Computed values

| Formula | Symmetry | Theory | DMC correction to the cohesive energy [eV/atom] |
|---|---|---|---|
| ClF5 | Cmc21 | diffusion Monte Carlo on cohesion (with LDA's fixed nodes, against r²SCAN) | -0.30 |